DFT results

Sc replacing Al at the 180° (21-30) DW in wurtzite-phase AlN, IDB*-type domain wall, kink period 2½ cells, stepping by propagation of existing kinks, biaxially strained +4% normal to the polar direction, charge 0, one defect for every 83 Å² of wall | LDA on r²SCAN+rVV10 geometries (remark: not checked against measurements) | binding energy to the wall (positive if they attract) 0.162 eV | size of its energy difference between the two domains 0.001 eV
interstitial proton bonded to nitrogen at a (10-10)-oriented 180° domain wall of wurtzite AlN, zigzag IDB* wall, defect charge q = +1, A_wall = 185 Å² per defect | LDA on r²SCAN+rVV10 geometries (remark: not checked against measurements; uncorrected for its images' field, which can attract the wall) | binding energy to the wall (positive if they attract) 0.576 eV | size of its energy difference between the two domains 0.000 eV
Li in place of Al at the 180° domain wall on (10-10) in wurtzite AlN, the zigzag inversion boundary IDB*, charge -2, one defect per 93 Å² of wall | PBEsol on r²SCAN+rVV10 geometries (remark: not checked against measurements; uncorrected for its images' field, which can attract the wall) | binding energy to the wall (positive if they attract) 0.248 eV | size of its energy difference between the two domains 0.000 eV
Yb replacing Al at the 180° (11-20) DW in wurtzite-phase AlN, IDB in the armchair configuration, defect charge q = 0, DW area of 107 Å² per defect | HSE06 on r²SCAN+rVV10 geometries (remark: not checked against measurements) | binding energy to the wall (positive if they attract) 0.027 eV | size of its energy difference between the two domains 0.000 eV
La replacing Zn at the 180° (21-30) DW in wurtzite-phase ZnO, IDB*, kink density 1 per 2.5 cells, wall displacement via kink migration, charge +1, wall coverage one defect per 89 Å² | r²SCAN+rVV10 (remark: not checked against measurements; uncorrected for its images' field, which can attract the wall) | binding energy to the wall (positive if they attract) 0.108 eV | size of its energy difference between the two domains 0.000 eV
O vacancy at the 180° domain wall on (100) in polar orthorhombic (Pca2₁) HfO2, unflipped tetragonal distortion, zero polar-layer shift across the wall, q = 0, defect at x = 0.25, y = 0.25, z = 0.25 of the nonpolar parent cell, 4-fold O site, areal density 1/(51 Å²) on the wall | LDA on r²SCAN+rVV10 geometries (remark: not checked against measurements; the fixed cell favours places midway through a step) | binding energy to the wall (positive if they attract) 0.040 eV
Sc_Al–O_N complex at the 180° domain wall lying in the (21-30) plane of wurtzite AlN, IDB* domain wall, kink-to-kink distance 2½ cells, step carried by the kinks already present, charge +1, two-site defect at (0.333, 0.667, 0) and (0.333, 0.667, -0.5) of the nonpolar parent unit cell, planar defect density of 1 per 82 Å² of wall | LDA on r²SCAN+rVV10 geometries (remark: not checked against measurements; uncorrected for its images' field, which can attract the wall) | binding energy to the wall (positive if they attract) 0.106 eV | size of its energy difference between the two domains 0.272 eV
Hf replacing Al at the 180° (21-30) DW in wurtzite-phase AlN, IDB*-type domain wall, kink period 2½ cells, stepping by propagation of existing kinks, biaxially strained +2% normal to the polar direction, charge +1, one defect for every 82 Å² of wall | r²SCAN+rVV10 (remark: not checked against measurements; uncorrected for its images' field, which can attract the wall) | binding energy to the wall (positive if they attract) 0.093 eV | size of its energy difference between the two domains 0.000 eV
Mn_Ti–V_O defect dipole at a (100) 180° ferroelectric domain wall in tetragonal PbTiO3, with a and b clamped to SrTiO3, charge 0, defect at (0.5, 0.5, 0.5) and (0.5, 0.5, 0) of the non-polar parent's cell, one defect per 65 Å² of wall | HSE06 on r²SCAN+rVV10 geometries (remark: not checked against measurements; the defect partly reverses its neighbours; the wall slides freely from some places; the wall is held partway through a step, so it depends on the defects' spacing) | binding energy to the wall (positive if they attract) 0.069 eV
Al on the Hf sublattice paired with a missing O atom at the 180° ferroelectric domain wall on (010) in polar orthorhombic (Pca2₁) Hf0.5Zr0.5O2, tetragonal displacement pattern kept, polar layers unshifted, cations ordered on alternate (001) planes, +1 charge state, defect at (x, y, z) = (0, 0, 0) and (-0.25, -0.25, -0.25) of the nonpolar parent cell, 3-fold O site, areal defect density 1/(53 Å²) on the wall | PBEsol on r²SCAN+rVV10 geometries (remark: not checked against measurements; the defect partly reverses its neighbours; the wall slides freely from some places; uncorrected for its images' field, which can attract the wall) | binding energy to the wall (positive if they attract) 0.843 eV
a vacancy of O at the 180° domain wall on (010) in polar orthorhombic (Pca21) Hf0.5Zr0.5O2, with the tetragonal pattern kept and the polar layers in register, cations ordered in planes that alternate along c, charge +1, defect at (0.25, 0.75, 0.25) of the non-polar parent's cell, 3-fold O site, one defect per 53 Å² of wall | r²SCAN+rVV10 (remark: not checked against measurements; the wall slides freely from some places; the wall is held partway through a step, so it depends on the defects' spacing; uncorrected for its images' field, which can attract the wall) | binding energy to the wall (positive if they attract) 0.164 eV
Sc in place of Ga paired with Sc in place of Ga at the 180° domain wall on (21-30) in wurtzite GaN, an IDB* with a kink every 2½ cells, whose step moves those kinks, charge 0, defect at (0.333, 0.667, 0) and (-0.333, 0.333, -0.5) of the non-polar parent's cell, one defect per 87 Å² of wall | r²SCAN+rVV10 (remark: not checked against measurements) | binding energy to the wall (positive if they attract) 0.230 eV | size of its energy difference between the two domains 0.000 eV
Ge in place of Zr at the 180° domain wall on (010) in polar orthorhombic (Pca21) ZrO2, with the tetragonal pattern reversed and the polar layers in register, which is locally Pbca, charge 0, defect at (0, 0, 0) of the non-polar parent's cell, one defect per 54 Å² of wall | r²SCAN on r²SCAN+rVV10 geometries (remark: not checked against measurements) | binding energy to the wall (positive if they attract) -0.002 eV | size of its energy difference between the two domains 0.000 eV
wurtzite AlN, 180° DW, (11-20) wall plane, V_N at the wall, IDB in the armchair configuration, defect charge q = +3, DW area of 107 Å² per defect | HSE06 on r²SCAN+rVV10 geometries (remark: not checked against measurements; uncorrected for its images' field, which can attract the wall) | binding energy to the wall (positive if they attract) 0.288 eV | size of its energy difference between the two domains 0.000 eV
N substituting for O at the 180° domain wall on (010) in ferroelectric orthorhombic (Pca2_1) ZrO2, local Pbca stacking, sign-flipped tetragonal mode, zero polar-layer offset, charge state -1, defect at x = 0.25, y = 0.25, z = 0.25 in the nonpolar parent cell, O site of coordination number 4, 54 Å² of wall per defect | r²SCAN+rVV10 (remark: not checked against measurements; uncorrected for its images' field, which can attract the wall) | binding energy to the wall (positive if they attract) 0.010 eV | size of its energy difference between the two domains 0.000 eV
La in place of Hf at the 180° domain wall on (010) in polar orthorhombic (Pca21) Hf0.5Zr0.5O2, with the tetragonal pattern reversed and the polar layers in register, which is locally Pbca, cations ordered in planes that alternate along c, charge -1, defect at (0, 0, 0) of the non-polar parent's cell, one defect per 53 Å² of wall | r²SCAN on r²SCAN+rVV10 geometries (remark: not checked against measurements; uncorrected for its images' field, which can attract the wall) | binding energy to the wall (positive if they attract) 0.080 eV | size of its energy difference between the two domains 0.000 eV
Si replacing Al at the 180° (10-10) DW in wurtzite-phase AlN, zigzag IDB* wall, defect charge q = +1, A_wall = 93 Å² per defect | r²SCAN+rVV10 (remark: not checked against measurements; uncorrected for its images' field, which can attract the wall) | binding energy to the wall (positive if they attract) 0.094 eV | size of its energy difference between the two domains 0.000 eV
tungsten on the niobium sublattice at the 180-degree (11-20) domain wall in R3c-phase LiNbO3, Y-type wall, q = +1, defect at (0.5, 0.5, 0.5) in the rhombohedral cell of the paraelectric parent, 82 Å² of wall per defect | r²SCAN on r²SCAN+rVV10 geometries (remark: not checked against measurements; uncorrected for its images' field, which can attract the wall) | binding energy to the wall (positive if they attract) 0.036 eV | size of its energy difference between the two domains 0.001 eV
Hi⁺ bonded to O at the 180° domain boundary on the (010) plane in polar Pca2₁ Hf0.5Zr0.5O2, tetragonal pattern: kept, polar layers: in register, cation order: alternating planes along c, defect charge: +1, position in nonpolar parent cell: (0.25, 0.75, 0.25), O site coordination: 3, wall area per defect: 53 Å² | PBEsol on r²SCAN+rVV10 geometries (remark: not checked against measurements; the proton changes its anion as the wall passes; a lower form on the path isn't counted; uncorrected for its images' field, which can attract the wall) | binding energy to the wall (positive if they attract) -0.003 eV
Mg replacing Al at the 180° (10-10) DW in wurtzite-phase AlN, defect of charge -1 at the zigzag IDB*, one per 93 Å² of wall, crystal biaxially strained by +2% in the basal plane | HSE06 on r²SCAN+rVV10 geometries (remark: not checked against measurements; uncorrected for its images' field, which can attract the wall) | binding energy to the wall (positive if they attract) 0.112 eV | size of its energy difference between the two domains 0.000 eV
C replacing N at the 180° (21-30) DW in wurtzite-phase AlN, IDB*-type domain wall, kink period 2½ cells, stepping by propagation of existing kinks, biaxially strained +4% normal to the polar direction, charge -1, one defect for every 83 Å² of wall | PBEsol on r²SCAN+rVV10 geometries (remark: not checked against measurements; uncorrected for its images' field, which can attract the wall) | binding energy to the wall (positive if they attract) 0.062 eV | size of its energy difference between the two domains 0.000 eV
(100) 180° domain wall decorated with a barium vacancy in tetragonal BaTiO3, film lattice parameters a and b pinned to SrTiO3, defect charge -2, on site (0, 0, 0) of the non-polar prototype cell, one defect in every 65 Å² of wall plane | r²SCAN on r²SCAN+rVV10 geometries (remark: not checked against measurements; uncorrected for its images' field, which can attract the wall) | binding energy to the wall (positive if they attract) 0.012 eV | size of its energy difference between the two domains 0.000 eV
proton bound to O at the 180° domain wall on (100) in tetragonal BaTiO3, film lattice parameters a and b pinned to SrTiO3, defect charge +1, on site (0.5, 0.5, 0) of the non-polar prototype cell, one defect in every 65 Å² of wall plane | HSE06 on r²SCAN+rVV10 geometries (remark: not checked against measurements; uncorrected for its images' field, which can attract the wall) | binding energy to the wall (positive if they attract) 0.031 eV | size of its energy difference between the two domains 0.001 eV
tetragonal PbTiO3 with Sn replacing Ti at the 180° domain wall on (100), film lattice parameters a and b pinned to SrTiO3, defect charge 0, on site (0.5, 0.5, 0.5) of the non-polar prototype cell, one defect in every 65 Å² of wall plane | r²SCAN on r²SCAN+rVV10 geometries (remark: not checked against measurements) | binding energy to the wall (positive if they attract) 0.118 eV | size of its energy difference between the two domains 0.001 eV